First-principles data

According to r2SCAN, the (100) surface plane of tetragonal calcium palladium manganese germanide (CaPdMnGe2) (I-4m2) (4.1 Å thick layer) has a γ_surf of 1.13 J/m2.

According to PBEsol, In substituting for Si in LaCu2GeSi (I4mm) (1 in 5) has a substitution energy of 0.94 eV.

According to LDA, a Mg atom occupying an Al lattice site (MgAl) (next to 3 C) in rhombohedral Al8C3N4 (R-3m) (1/24 substitution) has an electronic DOS in a window of about ±0.4 eV centered on the Fermi energy of 0.125 states/eV per atom.

At the PBEsol level, orthorhombic Cs2Ca2H2Cl3F (Fmmm) shows a K_0 of 30 GPa.

According to PBEsol, the (100) surface of CaPdAuAg (I-4m2) (4.2 Å film) has a γ_surf of 0.97 J/m2.

At the r2SCAN level, a vanadium atom occupying a Pd lattice site (site 2 of 2) in D022 NbPd3 (I4/mmm) (1/27 substitution) shows a lattice parameter a of 3.905 Å, a c-axis lattice parameter of 8.027 Å, an average of the 12 shortest interatomic distances from the doping site of 2.782 Å and a relative variation of the volume per atom of 0.243 %.

According to HSE06, the (101) surface plane of tetragonal Ca5Pd4Ag intermetallic (P4/mmm) (10.3 Å thick layer) has a work function of 3.26 eV.

According to HSE06, the (110) monoclinic ordered Sn0.2Ge0.4Si0.4 surface (C2/m) (hydrogen-terminated film, 8.0 Å thick) has a theoretical band-gap energy of 2.14 eV.

At the r²SCAN+D3(BJ) level, neutral antisite Se on the Ga sublattice (SeGa) in orthorhombic In3GaTeSe3 (Pmn2_1) (periodic cell with 32 atoms) shows a total spin moment m_s of the cell of 1 μB and a highest spin moment of any atom of 0.418 μB.

At the rigid-ion Morse (force field) level, rhombohedral magnesium zirconium titanium oxide (Mg2ZrTiO6) (R3) shows a polycrystalline shear modulus in the Voigt-Reuss-Hill approximation of 98.81 GPa, an E_Hill of 253.3 GPa, a highest zone-center phonon frequency of the computed cell of 846.7 cm^-1, an isotropic Poisson ratio (VRH) of 0.282, a polycrystalline P-wave velocity of 8.713 km/s and a polycrystalline transverse sound velocity of 4.803 km/s.

At the r²SCAN+SOC level, the (010) surface plane of orthorhombic Ba2Au2Sn intermetallic (Immm) (9.6 Å thick layer) (remark: doubtful) shows an electronic DOS in a window of about ±0.2 eV centered on the Fermi energy of 0.344 states/eV per atom.

At the PBEsol level, the (11-20) surface plane of rhombohedral lithium erbium sulfide (LiErS2) (R-3m) (3.9 Å thick layer) shows an electron affinity (EA) of 5.09 eV.

At the HSE06 level, a neutral O interstitial (O_i) in rhombohedral Sr3Ni3Ga4 intermetallic (R3m) (relative to the pure elements, supercell of 30 atoms) (remark: doubtful: it includes the strain energy of another functional's geometry) shows a formation energy E_f of -3.41 eV.

According to PBEsol, cubic MgRhCuSn intermetallic (F-43m) has a K_0 of 129 GPa.

At the HSE06 level, neutral antisite Zn on the Co sublattice (ZnCo) in monoclinic YCo2Zn10 intermetallic (C2/m) (relative to the pure elements, supercell of 26 atoms) (remark: doubtful: it includes the strain energy of another functional's geometry) shows a formation energy E_f of 0.24 eV.

According to PBEsol, a neutral Ni vacancy (next to 11 Ni and 1 Sb) in Ni8Sb (I4/mmm) (27-atom cell, Ni-rich) has a formation energy E_f of 1.55 eV.